compound, space group, system, method, remark, result
surface decomposition of CH3CHCH3* to CH3CCH3* + H* on the Al termination of Ni2Al3(10-11), -, -, harmonic transition-state theory on RPBE//rev-vdW-DF2, -, "log10 of the forward rate constant in s⁻¹ (200 °C) 0.0; log10 of the forward rate constant in s⁻¹ (300 °C) 2.4; log10 of the forward rate constant in s⁻¹ (400 °C) 4.0; log10 of the backward rate constant in s⁻¹ (300 °C, per site at unit coverages) 2.8"
otherwise clean InP(111)A 2×2 surface, -, "reaction C(CH3)3* → H* + CH2C(CH3)2(g) (β-hydride elimination; the group's β H atom goes to the In atom that bore the alkyl) at two bonded surface atoms (In-C(CH3)3 and bare P), lateral cell area of 1.80 nm²", RPBE//r²SCAN+rVV10, not checked against measurements; the saddle covers only part of the step, activation barrier (largest rise from a minimum to a saddle) 1.24 eV; reverse barrier (from the adsorbed products) 0.64 eV
amorphous In-Zn-O with In:Zn = 1:3, -, "In atom (bonded to 5 O; 2.87 Å from the defect) at interstitial H (charge -1; as a hydroxyl; nearest metals Zn at 2.5 Å, Zn at 2.6 Å, Zn at 2.7 Å, Zn at 2.7 Å and In at 2.9 Å)", LAK on r²SCAN geometries, "such values missed their lab check, which had only other elements; a learned potential made the glass; it may ionize in a larger cell; metals trap two of the electrons, and in HSE06 such forms are almost never as stable as charge +1; includes a lasting rearrangement of the glass", quadrupole coupling C_Q of ¹¹⁵In -152 MHz
cubic Ga3AlP4, P-43m, "substitutional rhenium impurity at the aluminum site (Re_{Al}), alloy with ordered site occupancies", r²SCAN with HSE06 band edges, "spin-orbit coupling matters here, and is left out; less sure for a partly filled d or f shell", transition level above valence band (+1/0) 0.56 eV; transition level below conduction band (+1/0) 1.73 eV; transition level above valence band (0/-1) 1.89 eV; transition level below conduction band (0/-1) 0.40 eV
reaction Ru(PhEt)(chd)* → Ru(PhEt)* + chd* on Ru(10-15) precovered with 1.2 PhEt per nm², -, "1.69 nm² cell, PhEt: ethylbenzene, chd: 1,3-cyclohexadiene", harmonic transition-state theory on r²SCAN+rVV10//rev-vdW-DF2, "the same calculation in rev-vdW-DF2 missed its lab check on clean surfaces' barriers; close to its periodic image, so may depend on the cell's size; may be too fast, as any rise to the separated fragments isn't counted", "log10 of the reaction probability per collision from the gas (300 °C, if the layer doesn't block it) 0.0"
hydroxylated monoclinic ZrO2(-111) surface bearing 4.5 bridging OH per nm², -, "reaction O-H* + Ta(NMe2)5 → O-Ta(NMe2)4* + HNMe2 (first ligand exchange), lateral cell size 1.33 nm²", RPBE//r²SCAN+rVV10, r2SCAN+rVV10 missed its lab check on barriers, activation barrier (from the adsorbed state) 0.56 eV; transition-state energy (relative to the separated reactants) 1.38 eV; reverse barrier (from the adsorbed products) 1.03 eV
amorphous In-Zn-O with In:Zn = 1:2, -, "H atom (of a hydroxyl; nearest O at 0.975 and 2.13 Å; its O has Zn at 1.99 Å (which has 4 O), Zn at 2.14 Å (5 O), In at 2.39 Å (6 O)) at interstitial H (charge -1; as a hydroxyl; nearest metals Zn at 2.4 Å, In at 2.5 Å, Zn at 2.6 Å, In at 2.7 Å and Zn at 2.7 Å)", LAK on r²SCAN geometries, "such values missed their lab check, which had only other elements; a learned potential made the glass; it may ionize in a larger cell; metals trap two of the electrons, and in HSE06 such forms are almost never as stable as charge +1", quadrupole coupling C_Q of ²H 0.269 MHz; field-gradient asymmetry η 0.04
β-Si3N4(0001) with surface group densities of 6.0 nm⁻² for NH2 and 6.0 nm⁻² for NH, -, "etch step (*N)2(*NH)Ge(NH2) + HCl(g) → (*N)2(*NH)GeCl + NH3(g) (HCl replacing NH2; Ge in place of the reacting Si atom), 1.50 nm² slab model", HSE06-D3(BJ)//r²SCAN+rVV10 with a CCSD(T) cluster correction, r2SCAN+rVV10 missed its lab check on barriers; a higher saddle may lie on the way; the saddle covers only a later part of the step; the saddle covers only part of the step, reverse barrier (from the adsorbed products) 1.38 eV
the aqueous cleavage of the In-N bond of In(NH2)2(NH3)-NHIn(NH2)2(NH3) (a cluster model of InN) by HF2⁻, -, "3 further explicit waters, etchant at 1 mol/L, a path on which the metal first binds the new group", ωB97M-V/SMD//B3LYP-D4, "this method missed its lab check; the change with temperature is unreliable; the metal has fewer neighbors than in many solids, so may react far more easily than its film; the metal may hold too few waters; ωB97M-V's barriers on metals are below measured ones; forms with a further bridge, which can be much lower, were left out", "Gibbs energy barrier at 80 °C (largest rise from the reactants or any minimum reached first) 52.8 kJ/mol; log10 of the Eyring rate per bond in s⁻¹ (80 °C, 1 mol/L of etchant) 5.1"
bare molybdenum (110) substrate, -, "band of the symmetric stretch of H bonded to Mo and Si (mixed with the antisymmetric stretch of H bonded to Mo and Si; 2 modes per cell) at the reacting site after the step SiH4 → SiH3* + H*, A_cell = 1.1 nm²", PBEsol, not checked against measurements; the product may have lower forms, "infrared intensity (per cell, field normal to the surface) 15 km/mol"
cubic Y2O3, Ia-3, "nitrogen–aluminum complex (N_{O}–Al_{Y}), charge +2, C1 symmetry, local vibrational mode: the 2nd highest of 5, shared by the defect's Al and N", r2SCAN, -, share of the mode's kinetic energy (on the defect's Al) 0.36; share of the mode's kinetic energy (on an O 1.78 Å from the defect's Al) 0.31; share of the mode's kinetic energy (on the defect's N) 0.23; angle of the motion from a ⟨111⟩ direction (for the defect's Al) 11 degrees
Si(110) with a single hydrogen atom chemisorbed on each first-layer silicon atom, -, "etch step (*Si)(*SiH)2Si• + C2F6(g) → (*Si)(*SiH)2SiF + CF3(CF2)(g) (the dangling bond taking F from C2F6), 1.25 nm² slab model", HSE06-D3(BJ)//r²SCAN+rVV10, this method missed its lab check on barriers; semilocal DFT tends to lower or remove radicals' barriers, "activation barrier (from the adsorbed state) 1.36 eV; transition-state energy (relative to the separated reactants) 1.21 eV; reverse barrier (from the adsorbed products) 1.76 eV; overall barrier (largest rise from any state to a later one, desorption included) 1.36 eV"
bulk ZnSe (F-43m) in which 3.12% of the selenium sites are occupied by phosphorus (impurity density 6.9×10²⁰ cm⁻³), -, "neutral dopants arranged periodically, cell fixed to the undoped r2SCAN cell", r2SCAN, not checked against measurements, mean linear lattice strain if the cell were freed -0.140 %; linear lattice strain per dopant density -2.04 Å³; theoretical change in the band gap from the dopants' lattice strain alone 0.018 eV
the reaction Rh(cod)(Cp)* + O* → Rh(Cp)* + cyclo[CH(O)CH2CH2CHCHCH2CH2CH]* on Rh(211) precovered with 7.9 O per nm², -, "1.78 nm² cell, cod: 1,5-cyclooctadiene", rev-vdW-DF2, "this method missed its lab check on clean surfaces' barriers; the surface itself rearranges; the layer rearranges into a higher form than its reference, and a lower one may exist; an adsorbate's ring lies on the surface, and has nearly left its metal; the barrier may be too high, as the path starts above the reactants' lowest state; the barrier may be too low, as DFT didn't follow the whole path; DFT didn't follow the whole path", activation barrier from the separately adsorbed reactants 1.54 eV
product complex (PC) for the ligand exchange SiH3N(CH3)2(g) + BBr3(g) → SiH2BrN(CH3)2(g) + BHBr2(g), -, 2S+1 = 1, r²SCAN-D4//ωB97X-D3(BJ), not checked against measurements, enthalpy at 298 K relative to the separated reactants -139.6 kJ/mol
hexagonal MoP, P-6m2, "substitutional palladium impurity at the phosphorus site (Pd_{P}), chemical potentials bounded by the elemental phases or spontaneous vacancy formation, competing compounds not considered", r2SCAN, not checked against measurements, "solution energy (Mo-rich, Pd from bulk Pd) 1.86 eV; solution energy (P-rich, Pd from bulk Pd) 3.28 eV"
amorphous In-Ga-O with In:Ga = 1:1, -, "O atom (bonded to 3 In and 1 Ga; 2.54 Å from the defect) at interstitial H (charge +1; as a hydroxyl; nearest metals Ga at 2.4 Å, Ga at 2.5 Å, In at 2.6 Å, In at 2.6 Å and In at 2.7 Å)", r2SCAN, "such values missed their lab check; a learned potential made the glass; the sign means little, as η is near 1", quadrupole coupling C_Q of ¹⁷O -2.44 MHz; field-gradient asymmetry η 0.90
wurtzite GaN, P6_3mc, "lithium–arsenic complex (Li_{Ga}–As_{N}), charge 0, atom: Ga with 3 N at 1.93 to 1.94 Å and 1 As at 2.34 Å, 2.3 Å from the defect", r²SCAN ΔSCF, "such values missed their lab check, which had only other elements; HSE06 may give another structure", core-level Ga 2p binding-energy shift (relative to the perfect crystal) -0.09 eV; initial-state part of the Ga 2p shift (relative to the perfect crystal) 0.23 eV; final-state (screening) part of the Ga 2p shift (relative to the perfect crystal) -0.32 eV
amorphous Ga-Zn oxide (Ga:Zn = 5:1), -, "Ga atom (neighbours O at 1.87, 1.88, 1.98, 1.98 and 1.99 Å; nearest metal Ga at 2.73 Å), defect-free, quenched sample 5", LAK ΔSCF on r²SCAN geometries, not checked against measurements; a learned potential made the glass, core-level Ga 2p binding-energy shift (relative to its element's mean in the defect-free film) -0.05 eV
reaction Ni(iPr-amd)* → Ni* + iPr-amd* on Ni/Si-terminated NiSi(010) (axes b < a < c), -, "iPr-amd: N,N'-diisopropylacetamidinate", optB88-vdW//rev-vdW-DF2, the same calculation in rev-vdW-DF2 missed its lab check, activation barrier from the adsorbed reactant 0.87 eV
the reaction SiH3Cl* → SiH2Cl* + H* on Si-terminated PtSi(011) (axes b < a < c) precovered with 6.3 Cl per nm², -, 1.58 nm² cell, harmonic transition-state theory on optB88-vdW//rev-vdW-DF2, the same calculation in rev-vdW-DF2 missed its lab check on clean surfaces' barriers, "log10 of the forward rate constant in s⁻¹ (200 °C) 3.1; log10 of the forward rate constant in s⁻¹ (300 °C) 4.5; log10 of the forward rate constant in s⁻¹ (400 °C) 5.5; log10 of the reaction probability per collision from the gas (300 °C, if the layer doesn't block it) -8.2"
(101) surface of α-cristobalite SiO2 with a single-silanol density of 4.9 nm⁻², -, "N atom (in H3N2Ni; bonded to H, N and Ni; accepting an H bond from O) of the adsorbed product of the step O-Ni(acac)* + N2H4 → O-Ni(NHNH2)* + Hacac (earlier: Ni(acac)2 binds at O-H and loses acac as Hacac), θ = 0.61 nm⁻²", r²SCAN on r²SCAN+rVV10 geometries, the product may have lower forms, "Bader charge of N (ground state) -0.68 e; Bader charge of N (with the core hole, counting its charge) -0.76 e; adsorbate's gain of Bader electrons with the core hole (which overstates the charge transfer) 0.31"
O_i point defect near the interface of a-Al2O3 on a-In3GaZn2O8, -, "6.2 Å from interface 2 inside amorphous In3GaZn2O8, coordinated by 1 In + 2 O in the +2 charge state and by 2 In + 1 Zn in the -2 state", HISS, one site in one model; a metastable level in HSE06; the defect moves or rebonds away from this site; not converged with the cell's size; its depth differs with its charge; the same calculation in HSE06 missed its lab check, transition level above valence band of amorphous In3GaZn2O8 (-1/-2) 1.94 eV
"Ti(NMe2)4 adsorbed on fluorinated rutile SnO2(110), with 4.7 terminal F and 4.7 bridging F per nm²", -, "coverage 0.78 per nm², reacted: its Ti on 2 F, rearranged, and in the adsorbate 1 Ti-N bond opened and 1 N-N bond formed", rev-vdW-DF2//r²SCAN+rVV10, "not checked against measurements; electrons probably enter the slab's conduction band, so it's sensitive to the cell and method; depends on the slab's thickness; other products may be lower", reactive adsorption energy from the gas (negative if exothermic) -3.20 eV
bulk ZnTe (F-43m) in which 1.56% of the zinc sites are occupied by sodium (impurity density 2.8×10²⁰ cm⁻³), -, "neutral dopant repeated periodically, cell clamped at the dopant-free r2SCAN+rVV10 lattice, SO coupling ignored", r2SCAN, not checked against measurements, shift of the valence band edge on doping (aligned at the host's cores) 0.048 eV; spectral weight kept by the valence band edge 93 %; share of the valence band edge on Na 0.1 %; shift of the conduction band edge on doping (aligned at the host's cores) 0.032 eV; spectral weight kept by the conduction band edge 96 %; share of the conduction band edge on Na 0.0 %
N on O's site with added H near the interface of amorphous Al2O3 on amorphous InGa3Zn2O8, -, 6.3 Å into the amorphous InGa3Zn2O8 from interface 1, HSE06, one site in one model, net spin moment (charge state +2) 0.00 μB
amorphous HfO2 surface at a coverage of 6.7 OH per nm², -, "Hf atom (in C7H12HfNO; bonded to N, O and 5 C, and to 2 O of the surface) of the adsorbed product of the step O-Hf(C5H5)(NMe2)2* + H2O → O-Hf(C5H5)(NMe2)(OH)* + HNMe2 (earlier: HfCp(NMe2)3 binds at O-H and loses NMe2 as HNMe2), θ = 0.84 nm⁻²", PBEsol ΔSCF on r²SCAN+rVV10 geometries, "not checked against measurements; one small patch, and a learned potential made the glass; the product may have lower forms; less sure for a transition metal in a compound", core-level Hf 4f7/2 binding-energy shift (relative to Hf bonded to 3 N and 5 C in gaseous HfCp(NMe2)3) -0.09 eV
amorphous In-Zn-O with In:Zn = 1:1, -, "Zn atom (with a share of the trapped electrons; neighbours O at 1.94 and 1.99 Å; H at 1.88 Å; nearest metal Zn at 2.76 Å; 1.88 Å from the defect) at an O vacancy holding one H (charge -1; as H on metal; the missing O was bonded to 1 In and 2 Zn; nearest metals Zn at 1.8 Å, In at 2.4 Å, Zn at 2.4 Å, In at 3.4 Å and Zn at 3.7 Å)", LAK on r²SCAN geometries, "such values missed their lab check; a learned potential made the glass; it may ionize in a larger cell; metals trap two of the electrons, and in HSE06 such forms are almost never as stable as charge +1", quadrupole coupling C_Q of ⁶⁷Zn 15.2 MHz; field-gradient asymmetry η 0.75
"fluorinated α-Al2O3(0001), with 15.3 F per nm²", -, "ligand transfer F* + SiCl4 → Cl* + SiFCl3, which hands Cl to a top Al atom (originally bonded to 3 O and 3 F; already with 2 Cl in place of as many F), 1.37 nm² cell", RPBE//r²SCAN+rVV10, not checked against measurements, adsorption energy before reaction (negative if bound) 0.20 eV
hexagonal SiC, P6_3mc, "Si primary knock-on atom (PKA), 4H, one of the inequivalent lattice sites of the polytype, 4 bonded C neighbours, 192-atom cell, T = 0 K, recoil direction ≈3° off [11-20], 37° off the direction to a bonded neighbour, passing 0.2 Å from the Si atom 3.1 Å ahead, one MD run with a 56.3 eV recoil", r²SCAN molecular dynamics, -, potential energy over the perfect crystal's (at 36.87 fs) 39.28 eV; potential energy over the perfect crystal's (at 55.42 fs) 43.83 eV; potential energy over the perfect crystal's (at 83.25 fs) 39.50 eV; potential energy over the perfect crystal's (at 124.05 fs) 37.51 eV; potential energy over the perfect crystal's (at 184.47 fs) 37.26 eV; potential energy over the perfect crystal's (at 277.3 fs) 34.57 eV
amorphous In-Zn-O with In:Zn = 5:1, -, "O atom (bonded to 3 In; 3.42 Å from the defect) at interstitial H (charge -1; as a hydroxyl; nearest metals Zn at 2.5 Å, Zn at 2.6 Å, In at 2.7 Å, In at 2.7 Å and In at 2.8 Å)", HSE06 on r²SCAN geometries, "such values missed their lab check; a learned potential made the glass; it may ionize in a larger cell; metals trap two of the electrons, and in HSE06 such forms are almost never as stable as charge +1", quadrupole coupling C_Q of ¹⁷O 4.45 MHz
MoN, Pnma, "added W atom, having taken the site of one Mo, which it pushed off", r2SCAN, -, Bader charge of W 1.70 e; magnetic moment of W 0 μB; relaxation volume 23.7 Å³; shortest W-N distance 2.11 Å; shortest W-Mo distance 2.67 Å